monoclinic Al3GaTi2O10 (aluminum gallium titanium oxide) (Cm); PBEsol; direction-averaged hole mass mh (harmonic mean): 1.099 m_e; Al2TiO5–Ga2TiO5 mixing energy (Cmcm endmembers as reference): 4.191 meV per atom
orthorhombic intermetallic MgNi3PdAg4 (Imm2); PBEsol; density of states within about 0.4 eV of the Fermi energy: 1.008 states/eV per atom; DOS spin polarization near EF: -13.51 %; maximum site-projected spin moment: 0.144 Bohr magnetons; MgPd4Ag4–MgNi4Ag4 mixing energy (I4/mmm endmembers as reference): 7.873 meV per atom
monoclinic Rh2ZnB (rhodium zinc boride) (P21/m), neutral boron vacancy defect, 32 atoms/cell; PBEsol; density of states within about 0.4 eV of the Fermi energy: 0.484 states/eV per atom
Sn2Ge5C (Pm), neutral Sn vacancy (next to 3 Ge and 1 Sn), 32-atom cell; r2SCAN; density of states within about 0.4 eV of the Fermi energy: 0.208 states/eV per atom